DFT results

## Sc4TiSb5, (001) film, about 14 Å thick ({100} on the underlying cubic axes), with Y for the outermost Sc
LDA results
N(E) within ~0.2 eV of EF: 0.414 states/eV per atom

## monoclinic BaRhPdBi2 in P21/m
optB88-vdW results
N(E) within ~0.2 eV of EF: 0.604 states/eV per atom

## L12 UIr3(111) slab, 9.2-Å-thick slab
PBEsol results
N(E) within ~0.2 eV of EF: 1.332 states/eV per atom

## TaW2MoN4 in P-6m2, (11-20) surface, 7.1 Å film
HSEsol+SOC results
N(E) within ~0.2 eV of EF: 0.363 states/eV per atom

## PtAu3, slab cut parallel to the (11-20) plane, thickness ≈ 7 Å, indexed as {110} in the underlying cubic cell, Pd substituted for the outermost Au
PBEsol results
N(E) within ~0.2 eV of EF: 1.054 states/eV per atom

## monoclinic PdAgF4(100) slab in C2/m, 14.3-Å-thick slab
HSE06 results
N(E) within ~0.2 eV of EF: 0.127 states/eV per atom

## orthorhombic TiV3 in Cmcm
PBEsol results
N(E) within ~0.2 eV of EF: 1.693 states/eV per atom

## tetragonal HfZr2Ti2N5(110) slab in I4mm, 6.6-Å-thick slab
N12 results
N(E) within ~0.2 eV of EF: 0.408 states/eV per atom